4H-silicon carbide (P63mc), sulfur–germanium complex (S_{C}–Ge_{Si}), on the C h site and the Si h site, net spin polarization 1 μB in the +1 charge state and 0 μB in the 0 charge state by HISS + one-dimensional multiphonon theory with HSE06 coupling (remark: the pair isn't bound at some charges; from an extrapolated curve; near or past the s-wave limit, so it only shows fast capture; such values missed their lab check badly, and real capture can be far faster) => direct multiphonon electron capture cross-section at 300 K, charge state +1 2.8e-13 cm²
a-In–Ga–Zn–O with cation ratio In:Ga:Zn = 1:3:2, O atom (neighbours Ga at 1.88 Å (which has 3 O), Ga at 1.88 Å (5 O), In at 2.13 Å (5 O); 3.28 Å from the defect) at an O vacancy holding one H (charge 0; as H on metal; the missing O was bonded to 2 Ga and 1 Zn; nearest metals Ga at 2.0 Å, Zn at 2.0 Å, Ga at 2.1 Å, Ga at 3.4 Å and Zn at 3.9 Å) by HSE06 on r2SCAN geometries (remark: a learned potential made the glass; this form is never the stable one in HSE06) => site-projected s spin magnetisation (PAW sphere) 0.008 electrons, p spin population ρ_p inside the atom's PAW sphere 0.041 electrons